With r²SCAN+rVV10, we obtain for the tetragonal CoHf5Zn4 (110) surface (space group No. 123) (9.1 Å slab) an electron work function of 4.4 eV.

Calculations on the trigonal Al2OTi6 (0001) surface (space group No. 164) (9.3 Å slab) with PBEsol yield an electron work function of 4.5 eV.

Calculations on tetragonal In6Ir4Sr (space group No. 121) with PBEsol yield a calculated VBM–CBM gap of 0.0 eV.

With LDA, we obtain for the point defect Hg_Ag in hexagonal silver monofluoride (space group No. 194) (1 out of 18) a calculated energy of the lowest unoccupied state relative to the highest occupied state of 0.000 eV.